Calculated properties

| Formula | Space group | Case | Theory | E$_{vac}$ − E$_{F}$ [eV] |
|---|---|---|---|---|
| AlCu intermetallic | - | (100) surface slab, ≈11 Å thick, Al → In substitution at the outermost Al sites | DFT (PBEsol) | 4.24 |
| cobalt nickel silicide CoNi$_{3}$Si$_{4}$ | - | (100) surface slab, ≈8-Å-thick layer with the outermost Si substituted by Al, indices in the ordered crystal's lattice basis | RPBE | 4.24 |
| hafnium niobium sulfide HfNbS$_{4}$ | - | neutral vacancy on the Hf sublattice ($\mathrm{V_{Hf}}$) in a sheet, +1% in-plane biaxial strain, 36-atom supercell | DFT (PBEsol) | 5.65 |
| tungsten zirconium silicide WZrSi$_{2}$ | Pmc2$_{1}$ | (010) surface plane, 14.9 Å thin film | r2SCAN meta-GGA | 3.43 |